When PtSi2 [Pnnm] is calculated with r²SCAN, the rms displacement along one axis at 298 K (Pt) is 0.064 Å and the rms displacement along one axis at 298 K (Si) is 0.075 Å.
We ran r²SCAN on orthorhombic Ag1 Nb1 S3 [Cmcm, #63] and found that its rms displacement along one axis at 298 K (Ag) is 0.188 Å, its rms displacement along one axis at 298 K (Nb) is 0.067 Å and its rms displacement along one axis at 298 K (S) is 0.080 Å.
We ran r²SCAN on monoclinic lanthanum indate [P21/m, #11] and found that its rms displacement along one axis at 298 K (La) is 0.076 Å, its rms displacement along one axis at 298 K (In) is 0.075 Å and its rms displacement along one axis at 298 K (O) is 0.093 Å.
When tetragonal Ba1 Sr1 Te4 [P4/nbm, #125] is calculated with r2SCAN+rVV10, the rms displacement along one axis at 298 K (Ba) is 0.118 Å, the rms displacement along one axis at 298 K (Sr) is 0.119 Å and the rms displacement along one axis at 298 K (Te) is 0.123 Å.
We ran r2SCAN+U on tetragonal Al1 Cr1 Mo1 O6 [P42nm, #102] and found that its rms displacement along one axis at 298 K (Al) is 0.061 Å, its rms displacement along one axis at 298 K (Cr) is 0.054 Å, its rms displacement along one axis at 298 K (Mo) is 0.052 Å and its rms displacement along one axis at 298 K (O) is 0.066 Å.
When tetragonal Ba1 Ir2 P2 [I4/mmm, #139] is calculated with r²SCAN, the rms displacement along one axis at 298 K (Ba) is 0.101 Å, the rms displacement along one axis at 298 K (Ir) is 0.072 Å and the rms displacement along one axis at 298 K (P) is 0.077 Å.
We ran r²SCAN on cubic O6 Sc1 Y3 [Ia-3, #206] and found that its rms displacement along one axis at 298 K (Y) is 0.061 Å, its rms displacement along one axis at 298 K (Sc) is 0.067 Å and its rms displacement along one axis at 298 K (O) is 0.074 Å.
We ran r2SCAN+rVV10 on orthorhombic Cd3 Mg1 Te4 [Amm2, #38] and found that its rms displacement along one axis at 298 K (Mg) is 0.147 Å, its rms displacement along one axis at 298 K (Cd) is 0.157 Å and its rms displacement along one axis at 298 K (Te) is 0.135 Å.
We ran r²SCAN on monoclinic Ba3 P14 [P21/c, #14] and found that its rms displacement along one axis at 298 K (Ba) is 0.135 Å and its rms displacement along one axis at 298 K (P) is 0.135 Å.
We ran r²SCAN on tetragonal Mo1 Ni4 [I4/m, #87] and found that its rms displacement along one axis at 298 K (Mo) is 0.056 Å and its rms displacement along one axis at 298 K (Ni) is 0.064 Å.
When orthorhombic Cs1 Hf1 Na1 O3 [Cmcm, #63] is calculated with r²SCAN, the rms displacement along one axis at 298 K (Cs) is 0.121 Å, the rms displacement along one axis at 298 K (Na) is 0.114 Å, the rms displacement along one axis at 298 K (Hf) is 0.080 Å and the rms displacement along one axis at 298 K (O) is 0.107 Å.
When monoclinic O6 Ti2 W1 [C2/m, #12] is calculated with r2SCAN+U, the rms displacement along one axis at 298 K (Ti) is 0.077 Å, the rms displacement along one axis at 298 K (W) is 0.051 Å and the rms displacement along one axis at 298 K (O) is 0.068 Å.